Compound; Theory; Remark; SD over sites of the energy of incorporation from ½N2 into an existing oxygen vacancy (charge 0 before, -1 after, Fermi level at the conduction band edge) [eV]; SD over sites of the energy of incorporation from ½N2 into an existing oxygen vacancy (charge +2 before, -1 after, Fermi level at the conduction band edge) [eV]
N_O in low-density a-InGaZnO4 (5.24 g/cm³); DD-PBE0; "a learned potential made the glass; not checked against measurements, and a related check on crystals missed"; 0.56; 0.56